Calculated properties

Task: estimate the HSE06-D3//r²SCAN+rVV10 result for Mo(NtBu)2(NMe2)2 adsorbed on dried amorphous SiO2, with strained, exposed Si and 1.4 free OH per nm² (molecular adsorbate, areal density 0.34 nm⁻²) (remark: the same calculation in r2SCAN+rVV10 missed its lab check; one small patch, and a learned potential made the glass; the surface is metastable, as it has a lower form).
Answer: adsorbate binding energy Eb (more negative = stronger binding) -3.32 eV

Q: What does HSE06-D3//r²SCAN+rVV10 give for hexafluorobutadiene adsorbed on amorphous HfO2 with 6.7 OH per nm² (coverage 0.84 per nm², intact) (remark: not checked against measurements; one small patch, and a learned potential made the glass)?
A: The adsorbate binding energy Eb (more negative = stronger binding) is -0.70 eV.

Q: What does HSE06-D3//r²SCAN+rVV10 give for acetic acid adsorbed on Si(111), with one CH3 on each top Si atom (molecular adsorbate, areal density 0.87 nm⁻²) (remark: not checked against measurements)?
A: The adsorbate binding energy Eb (more negative = stronger binding) is -0.24 eV.

Task: estimate the r²SCAN+rVV10 result for GaF3 adsorbed on hydroxylated α-Al2O3(0001), with 15.3 bridging OH per nm² (coverage 0.73 per nm², intact) (remark: not checked against measurements).
Answer: adsorbate binding energy Eb (more negative = stronger binding) -2.69 eV

Q: What does rev-vdW-DF2 give for EtNH2 adsorbed on Ru(0001), with a full layer of H in fcc hollows (coverage 0.99 per nm², intact) (remark: not checked against measurements)?
A: The adsorbate binding energy Eb (more negative = stronger binding) is -0.56 eV.

Q: What does rev-vdW-DF2//r²SCAN+rVV10 give for SiH3(NMe2) adsorbed on hydroxylated anatase TiO2(001), with 4.7 terminal OH per nm² (molecular adsorbate, areal density 0.78 nm⁻²) (remark: not checked against measurements; the real surface's reconstruction is left out)?
A: The adsorbate binding energy Eb (more negative = stronger binding) is -0.67 eV.

Task: estimate the optB88-vdW//rev-vdW-DF2 result for SiCl₃N(CH₃)₂ surface species on a NbSi₂(101̄2) slab with silicon termination (remark: the same calculation in rev-vdW-DF2 missed its lab check).
Answer: adsorption energy ΔE_ads (exothermic negative) -0.83 eV and formation energy with respect to gaseous CH₄, NH₃, SiH₄, HCl and H₂ -2.05 eV

Task: estimate the rev-vdW-DF2 result for NF₃ on θ = 0.5 ML O (threefold hollows, 2×1) on Mo(110) (molecular adsorbate, areal density 0.89 nm⁻²) (remark: not checked against measurements; at best metastable, as a reacted form is lower in r2SCAN+rVV10).
Answer: adsorbate binding energy Eb (more negative = stronger binding) -0.20 eV